TlAgS in Pnma; DFT (r2SCAN); cell volume per atom: 24.3 Å^3/atom
CsKAsP2 in Fmmm; DFT (r2SCAN); magnetic moment per atom: 0.00 μ_B/atom
Mg3Pd4As4 in P-43m; DFT (r2SCAN); E_f: -0.45 eV atom⁻¹
NaAu(IO3)4 in P1; DFT (r2SCAN); mass density: 5.40 g cm⁻³; formation energy with respect to competing phases: 7 meV/atom; cohesion energy: 2.85 eV atom⁻¹
NbS2Cl2 in C2/m; an independent-particle absorption spectrum (r2SCAN+D3, shifted to HSE06's gap); optical absorption edge taken at α = 1 μm⁻¹: 2.90 eV; high-frequency dielectric constant ε_∞ in the independent-particle approximation: 5.87; polarization-dependent absorption edge shift: 0.73 eV; calculated optical absorption edge minus bandgap: 0.50 eV
Cs₂TlScCl₆ in Fm3̄m; DFT (r2SCAN); mass density: 3.57 g cm⁻³; formation energy with respect to competing phases: 9 meV/atom; cohesion energy: 3.71 eV atom⁻¹
NaClO₃ (sodium chlorate) in R3m; DFT (r2SCAN); clamped-ion dielectric permittivity ε(∞): 2.37; frequency of the lowest-lying optical mode: -78 1/cm; highest zone-centre vibrational frequency including the LO shift: 1036 1/cm; vs expt.: NaClO3 (P213): electronic permittivity = 2.26 (square of refractive index, labelled sodium D line)
HgI₄ in P4̄m2; r2SCAN+rVV10; intermediate-to-maximum principal plasma frequency ratio: 1